compound & symmetry & system & method & lateral strain ε_lat parallel to [1-10] at 1% axial extension [%] & lateral strain ε_lat parallel to [1-10] at 2.5% axial extension [%] & lateral strain ε_lat parallel to [1-10] at 5% axial extension [%] & lateral strain ε_lat parallel to [1-10] at 7.5% axial extension [%] \\
\hline
Ag & Fm-3m & stretched along [111], otherwise unconstrained & r²SCAN & -0.3 & -0.7 & -1.3 & -1.7 \\